crystal	symmetry	method	volume [Å³ per atom]
W3Mo2Ni	Amm2	PBEsol	15
hexagonal MoW3C4	P-6m2	PET-OMAD-S (machine-learned potential)	10
orthorhombic Ga3AlAu2Cu2Zr4	Cmm2	r2SCAN+SOC	19
tetragonal AlIn4As5	I-4	r2SCAN+rVV10	27
RbLiCl2	Cmcm	PET-OMat-S+D3(BJ) (machine-learned potential)	26
orthorhombic Sn2InNi2	Pmmn	PBEsol	18
monoclinic Al7Co2Fe2	C2/m	r2SCAN	13
cubic Al3Cr2	P4_132	PBEsol	13